DFT results

formula, space group, case, theory, remark, result
SrBr2, "Pnma, orthorhombic", p-type transport, r2SCAN with spin–orbit coupling, -, largest ratio of power factor to scattering time at 600 K 19 ×10¹⁰ W/(m K² s); largest ratio of power factor to scattering time at 900 K 21 ×10¹⁰ W/(m K² s)
CaMgGeO4, Pnma, holes, HSE06 with spin–orbit coupling, -, largest ratio of power factor to scattering time at 300 K 13 ×10¹⁰ W/(m K² s); largest ratio of power factor to scattering time at 600 K 20 ×10¹⁰ W/(m K² s); largest ratio of power factor to scattering time at 900 K 21 ×10¹⁰ W/(m K² s)
SrCu2O2, "I41/amd, tetragonal", electrons as charge carriers, HSE06 with spin–orbit coupling, -, highest power factor normalised by the relaxation time at 300 K with a Seebeck coefficient of magnitude no less than 100 microvolts per K 3.3 ×10¹⁰ W/(m K² s); highest power factor normalised by the relaxation time at 600 K with a Seebeck coefficient of magnitude no less than 100 microvolts per K 28 ×10¹⁰ W/(m K² s)
Ce(AsO4)F, "Pnma, orthorhombic", p-type transport, r2SCAN with spin–orbit coupling, -, largest ratio of power factor to scattering time at 900 K 14 ×10¹⁰ W/(m K² s)
marcasite FeTe2, "Pnnm, orthorhombic", p-type transport, HSE06 with spin–orbit coupling, -, largest ratio of power factor to scattering time at 300 K 5.3 ×10¹⁰ W/(m K² s); largest ratio of power factor to scattering time at 600 K 14 ×10¹⁰ W/(m K² s); largest ratio of power factor to scattering time at 900 K 25 ×10¹⁰ W/(m K² s)
ZnS, P3m1, holes, r2SCAN with spin–orbit coupling, -, largest ratio of power factor to scattering time at 300 K 11 ×10¹⁰ W/(m K² s); largest ratio of power factor to scattering time at 600 K 30 ×10¹⁰ W/(m K² s); largest ratio of power factor to scattering time at 900 K 52 ×10¹⁰ W/(m K² s)
Zn4BeS5, I-4m2, electrons, r2SCAN with spin–orbit coupling, -, highest power factor normalised by the relaxation time at 900 K with a Seebeck coefficient of magnitude no less than 100 microvolts per K 17 ×10¹⁰ W/(m K² s)
Hg5Se4S, R3m, holes, r2SCAN with spin–orbit coupling, "The undoped crystal's own electrons and holes change the coefficient by 10 μV/K or more up to 10¹⁹ per cm³ at 300 K, up to 10²⁰ at 600 K and up to 10²⁰ at 900 K, and the second set's often at heavier doping and lower temperature too. Those values, of which some even have their sign reversed, hang on the overlap, and on giving electrons and holes the same relaxation time. r2SCAN can close a real gap", largest ratio of power factor to scattering time at 900 K 38 ×10¹⁰ W/(m K² s)
NbO2I, "Pnma, orthorhombic", electrons as charge carriers, HSE06 with spin–orbit coupling, -, highest power factor normalised by the relaxation time at 300 K with a Seebeck coefficient of magnitude no less than 100 microvolts per K 5.6 ×10¹⁰ W/(m K² s)
SbTe, "P-3m1, trigonal", p-type transport, HSE06 with spin–orbit coupling, -, largest ratio of power factor to scattering time at 300 K 5.1 ×10¹⁰ W/(m K² s); largest ratio of power factor to scattering time at 600 K 7.8 ×10¹⁰ W/(m K² s)
Pb4TiO6, "Cc, monoclinic", p-type transport, r2SCAN with spin–orbit coupling, -, largest ratio of power factor to scattering time at 600 K 16 ×10¹⁰ W/(m K² s); largest ratio of power factor to scattering time at 900 K 18 ×10¹⁰ W/(m K² s)
BaBiO2I, "Cmcm, orthorhombic", p-type transport, HSE06 with spin–orbit coupling, -, largest ratio of power factor to scattering time at 300 K 7.9 ×10¹⁰ W/(m K² s); largest ratio of power factor to scattering time at 600 K 18 ×10¹⁰ W/(m K² s); largest ratio of power factor to scattering time at 900 K 28 ×10¹⁰ W/(m K² s)